Pb2AlNbO6 [P4/mmm], ε_biax = +1.2% in the (110) plane by LDA => theoretical lowest direct bandgap 0.843 eV
AlGaPAs [Pmc21] by GGA-PBEsol => electron effective mass 0.23 m_e
MgSn3O4 [P4mm] by HSE06@PBE => theoretical lowest direct bandgap 2.456 eV
Ga2Al2N3P [Pmm2] by MS2 => volume 12.7 Å³ per atom
Au3Ag2Cu2Al2 [P3m1] by GGA-PBEsol => volume 15.2 Å³ per atom
Ge7Sn [P3m1] by SevenNet-l3i5 (machine-learned potential) => lowest ω_opt(Γ) (< 0 if imaginary) 38.72 cm-1
Ti2W5 [Fmmm], ε_[001] = +0.75%, uniaxial by GGA-PBEsol => theoretical bandgap energy 0.00 eV
Li2CuAs [Fm-3m], on the lattice of Li2CuSb by WC => density of electronic states g(E) within roughly 0.2 eV on either side of the Fermi level 0.341 states/eV per atom, ⟨vF⟩ 5.354 10⁵ m/s
CaLa2HfO6 [P21/c] by LDA => electron effective mass 1.74 m_e
Bi4S3Te3, freestanding sheet, uniaxially strained in-plane by +3%, normal to a shortest lattice vector by GGA-PBEsol (remark: doubtful) => CBM depth below vacuum 4.53 eV
WPBr [P-6m2] by PBE+D3(BJ) => volume 17.8 Å³ per atom
Zr3Te2S [R32], ε_biax = -0.8% in the (0001) plane by PET-OMat-S (machine-learned potential) (remark: without LO-TO splitting) => highest phonon wavenumber at q = 0 (without LO–TO splitting) 245 cm-1